Calculations on the reaction (CH3)2NNH2* → CH3N(CH2)NH2* + H* on Ir(111) precovered with 2.9 PF3 per nm² (1.03 nm² cell) with rev-vdW-DF2 yield a C-H distance in the transition state (breaking bond) of 1.43 Å, a magnitude of the transition state's imaginary frequency (rigid slab) of 817 cm-1, a net Bader charge on the adsorbate in the transition state of 0.33 e and a zero-point correction to the forward barrier of -0.14 eV. Calculations on an O atom (neighbours In at 2.11 Å (which has 4 O), In at 2.16 Å (5 O), In at 2.30 Å (5 O), In at 2.42 Å (6 O)) in amorphous In-Ga-Zn oxide (In:Ga:Zn = 10:1:1) (defect-free, quenched sample 6, 1 eV broadening, energy scale calibrated to ZnO's measured peak) with LAK with a full core hole on r2SCAN geometries (remark: such values missed their lab check; a learned potential made the glass) yield an onset of the O K-edge absorption (where the cross-section reaches 0.25 Mb) of 530.82 eV, a centroid of the O K-edge absorption (over 528 to 548 eV) of 537.99 eV, a peak energy of the O K-edge absorption (1st of 3 peaks) of 532.8 eV, a peak energy of the O K-edge absorption (2nd of 3 peaks) of 535.3 eV and a peak energy of the O K-edge absorption (3rd of 3 peaks) of 538.1 eV. With HSE06 (partly with r2SCAN force constants) + T-matrix and Boltzmann transport, we obtain for Ru on Si's site in 4H-SiC [P63mc] (4H polytype, hexagonal (h) Si site, charge +1, 1 unpaired electron, no free-carrier scattering, 1e20 defects/cm³, averaged over directions) (remark: the same calculation in r2SCAN missed its lab check on dopants that give free carriers; the defect's scattering is probably a little low; leaves out scattering by the defect's spin or reorientation; rough, as its electronic state depends on the k-points; the force constants are rough) a reduction of the lattice thermal conductivity at 300 K of 63 % and an added thermal resistivity at 300 K of 3.6 m K/kW. With r2SCAN meta-GGA, we obtain for the Mn_Cu + O_i defect complex in Cu-Al compound CuAl2 [I4/mcm] (θ structure, 96-site cell, d = 3.84 Å, 1 host atom neighbouring both, O with 4 Al neighbours) (remark: the functionals find different magnetic states) a magnetic moment of Mn of 2.73 μB and a magnetic moment of O of 0.01 μB. With RPBE//rev-vdW-DF2, we obtain for the reaction MoO2Br2* → MoO2Br* + Br* on Mo(110) precovered with 10.7 CO per nm² (1.12 nm² cell) (remark: the saddle has no imaginary mode on a rigid slab; any barrier to entering the layer is left out) an energy of the transition state relative to the gas-phase reactant of 2.77 eV. With HSE06 hybrid DFT, we obtain for fluorine incorporated on the oxygen sublattice next to tantalum incorporated on the hafnium sublattice in HfZrO4 (hafnium zirconium oxide) [Pc] (polar orthorhombic phase, Hf and Zr in alternate (001) planes, charge -1, spin 1/2, on the O site with 2 Hf and 2 Zr at a mean 2.19 Å, about C1 symmetry, nucleus: Zr with 7 O at 2.04 to 2.31 Å, 3.17 Å from the atom with the most spin) (remark: hardly checked against measurements for such a metal; this charge is never the stable one; the isotropic part lacks core polarization) an axial ⁹¹Zr hyperfine coupling b (A∥ = a + 2b) of -4.39 MHz. With r2SCAN meta-GGA, we obtain for an O atom (neighbours Ga at 1.85 Å (which has 4 O), Ga at 1.90 Å (4 O), Zn at 1.94 Å (4 O); 2.88 Å from the defect) at an O vacancy (charge +2; the missing O was bonded to 1 Ga and 3 Zn; nearest metals Zn at 2.1 Å, Ga at 2.3 Å, Zn at 2.5 Å, Zn at 2.7 Å and Zn at 2.9 Å) in Ga-Zn-O in the amorphous phase (Ga:Zn at. ratio 1:2) (remark: such values missed their lab check; a learned potential made the glass; includes a lasting rearrangement of the glass) a quadrupole coupling C_Q of ¹⁷O of 6.29 MHz and a field-gradient asymmetry η of 0.67. With LAK on r2SCAN geometries, we obtain for rutile GeO2 (P42/mnm) with Cl on 1.04% of the O sites (7.5×10²⁰ cm⁻³) (periodic array of neutral dopants, at the undoped r2SCAN lattice, no spin-orbit coupling) (remark: not checked against measurements) a Fermi level above the conduction band edge of 0.853 eV.